Task: estimate the HISS result for a film with its surfaces parallel to the (10-10) planes of Hf2Co3Ge (~9 Å thick, indexed on the ordered crystal's axes, outermost Co replaced by Mn) (remark: doubtful).
Answer: work function Φ 4.16 eV

Q: What does HSE06 give for Mo substituting for Ti in TiNbSi2As2 (P4mm) (1 in 4)?
A: The substitutional energy is 0.80 eV.